With hybrid DFT (HSE06), we obtain for a neutral Cu-on-P antisite in SrCuP (P-6m2) (24-atom cell, from the pure elements) (remark: doubtful: it includes the strain energy of another functional's geometry) an E$_{form}$ of 3.44 eV. With DFT (LDA), we obtain for a neutral O vacancy defect (next to 2 Ga and 2 Mg) in ordered MgGa$_{1.5}$Al$_{0.5}$O$_4$ (R3m, no. 160) (28-atom cell, from the pure elements) (remark: doubtful: it includes the strain energy of another functional's geometry) an E$_{form}$ of 5.69 eV. Calculations on a neutral Ga-on-Au antisite defect in Au$_4$Ga$_3$La (P4/mmm, no. 123) (32-atom cell, from the pure elements) with DFT (r2SCAN) yield an E$_{form}$ of 0.16 eV. Calculations on a neutral Hg-on-Zn antisite (next to 3 S and 1 Se) in HgZn2SSe2 (P3m1) (24-atom cell, from the pure elements) with DFT-PBEsol yield an E$_{form}$ of 0.95 eV. With hybrid DFT (HSE06), we obtain for a neutral W vacancy defect (next to 3 S and 3 Te) in ordered WS$_{0.5}$Se$_{0.5}$Te (P3m1, no. 156) (24-atom cell, from the pure elements) (remark: doubtful: it includes the strain energy of another functional's geometry) an E$_{form}$ of 3.69 eV. With DFT-PBEsol, we obtain for a neutral O vacancy in InSb2O4Br (P4/mmm) (32-atom cell, from the pure elements) an E$_{form}$ of 3.98 eV. Calculations on a neutral Bi-on-Ag antisite defect in Ag$_2$BiCs$_4$P (Amm2, no. 38) (32-atom cell, from the pure elements) with SOGGA (remark: doubtful: it includes the strain energy of another functional's geometry) yield an E$_{form}$ of 0.19 eV. Calculations on a neutral Pt vacancy defect (site 3 of 4) in InPt$_9$Sn$_2$ (P4/mmm, no. 123) (24-atom cell, from the pure elements) with AM05 (remark: doubtful: it includes the strain energy of another functional's geometry) yield an E$_{form}$ of 1.39 eV. Calculations on a neutral Ta vacancy defect (next to 12 Ta and 2 W) in Ta$_5$W (Cmmm, no. 65) (24-atom cell, Ta-rich) with DFT (r2SCAN) yield an E$_{form}$ of 3.67 eV. Calculations on a neutral Sb vacancy defect in ordered In$_{0.25}$Ga$_{0.75}$As$_{0.75}$Sb$_{0.25}$ (R3m, no. 160) (32-atom cell, from the pure elements) with SevenNet-l3i5 (machine-learned potential) yield an E$_{form}$ of 0.32 eV. Calculations on a neutral Pb vacancy in CaRuPb2O6 (P21/c) (40-atom cell, from the pure elements) with N12 (remark: doubtful: it includes the strain energy of another functional's geometry) yield an E$_{form}$ of 2.60 eV. Calculations on a neutral Ge vacancy (site 1 of 2) in Pt2GeSi (Pmc21) (32-atom cell, from the pure elements) with PET-MAD-S 1.6 (machine-learned potential) yield an E$_{form}$ of 1.03 eV. With DFT (r2SCAN), we obtain for a neutral Rb self-interstitial in Cl$_6$IrMgRb (P312, no. 149) (27-atom cell, from the pure elements) an E$_{form}$ of -0.79 eV. With DFT (r2SCAN), we obtain for a neutral vanadium vacancy defect in Ge$_3$V$_2$Zr$_3$ (P6$_3$/mcm, no. 193) (32-atom cell, from the pure elements) an E$_{form}$ of 2.21 eV. With MACE-MPA-0 (machine-learned potential), we obtain for neutral interstitial C in AlSb$_2$Y$_6$ (P$\bar{6}$2m, no. 189) (27-atom cell, from the pure elements) an E$_{form}$ of -0.71 eV. With PET-OMat-S (machine-learned potential), we obtain for a neutral Ca vacancy defect in Ca$_2$LaMg$_3$ (P4/mmm, no. 123) (72-atom cell, from the pure elements) an E$_{form}$ of 1.37 eV. With MACE-MPA-0 (machine-learned potential), we obtain for a neutral Ir vacancy defect (next to 1 Co and 11 Ir) in CoIr$_8$ (I4/mmm, no. 139) (27-atom cell, Ir-rich) an E$_{form}$ of 1.99 eV. With DFT (r2SCAN), we obtain for a neutral N vacancy defect (site 3 of 3) in N$_6$Nb$_5$Zr (P$\bar{6}$m2, no. 187) (48-atom cell, from the pure elements) an E$_{form}$ of 3.34 eV. With optB86b-vdW, we obtain for a neutral O interstitial in PBr5 (Pbcm) (48-atom cell, Br-rich) (remark: doubtful: it includes the strain energy of another functional's geometry) an E$_{form}$ of 0.80 eV. Calculations on a neutral Zn-on-In antisite defect (site 2 of 2) in Br$_3$InZn (P1, no. 1) (30-atom cell, from the pure elements) with MS-B86bl (remark: doubtful: it includes the strain energy of another functional's geometry) yield an E$_{form}$ of 1.36 eV. With r2SCAN+rVV10, we obtain for a neutral O vacancy in La2ZnPtO6 (R-3) (30-atom cell, from the pure elements) an E$_{form}$ of 3.18 eV. Calculations on a neutral As vacancy in Al4P3As (Pmm2) (32-atom cell, from the pure elements) with DFT-PBEsol yield an E$_{form}$ of 3.73 eV. With DFT-PBEsol, we obtain for a neutral Se interstitial in Co5Se8 (I-4m2) (26-atom cell, Co-rich) (remark: doubtful: the cell isn't fully relaxed) an E$_{form}$ of 2.52 eV. Calculations on a neutral Po vacancy defect in a sheet of BrPoRh (36-atom cell, from the pure elements) with TM (remark: doubtful: it includes the strain energy of another functional's geometry) yield an E$_{form}$ of 2.93 eV.